Simulation summary

At the PET-OMat-S (machine-learned potential) level, tetragonal FeCo4 (space group I4/m, #87) shows a ΔE_f of 0.03 eV atom⁻¹.

At the MS2 level, monoclinic Be8Se5O3 (space group Cm, #8) shows a ΔE_f of -1.36 eV atom⁻¹.

At the DFT-r2SCAN level, orthorhombic Al2PAs (space group Pca21, #29) shows a ΔE_f of -0.50 eV atom⁻¹.

According to optB88-vdW, BaCaZnNSb (space group P21/m) (remark: doubtful: it includes the strain energy of another functional's geometry) has a ΔE_f of -0.90 eV atom⁻¹.

At the mBEEF level, cubic IrRh3 (space group Pm-3m, #221) (remark: doubtful: it includes the strain energy of another functional's geometry) shows a ΔE_f of 0.01 eV atom⁻¹.

At the SevenNet-l3i5+D3(BJ) (machine-learned potential) level, CsLiTeBr5Cl (space group P1) shows a ΔE_f of -1.22 eV atom⁻¹.

According to PET-OMat-S (machine-learned potential), ZrAuGa (space group F-43m) has a ΔE_f of -0.57 eV atom⁻¹.

At the DFT-PBEsol level, monoclinic Ca3Ga2Ge4 (space group C2/m, #12) shows a ΔE_f of -0.53 eV atom⁻¹.

According to MS1, FrK2H3 (space group P-3m1) has a ΔE_f of -0.25 eV atom⁻¹.

At the DFT-PBEsol level, monoclinic YAgSnPbS4 (space group P2/m, #10) shows a ΔE_f of -0.88 eV atom⁻¹.

According to DFT-r2SCAN, monoclinic NiAg2Cu3Ir (space group Cm, #8) has a ΔE_f of 0.27 eV atom⁻¹.

At the r2SCAN+rVV10 level, orthorhombic VZn3Pt5 (space group Imm2, #44) (remark: doubtful: the cells may be in different spin or electronic states, so their differences needn't come from the stated change) shows a ΔE_f of -0.44 eV atom⁻¹.

At the MACE-MPA-0+D3(BJ) (machine-learned potential) level, an atomically thin sheet of hexagonal In2TeSe (space group P63mc, #186) (1-layer) shows a ΔE_f of -0.30 eV atom⁻¹.

At the DFT-PBEsol level, tetragonal Sc3Ru2Pt (space group P4/mmm, #123) shows a ΔE_f of -0.81 eV atom⁻¹.

At the DFT-PBEsol level, monoclinic BaPbSrCaTe4 (space group P2/m, #10) shows a ΔE_f of -1.33 eV atom⁻¹.

According to DFT-HSE06, trigonal AgAl5 (space group P-3m1, #164) (remark: doubtful: it includes the strain energy of another functional's geometry) has a ΔE_f of 0.00 eV atom⁻¹.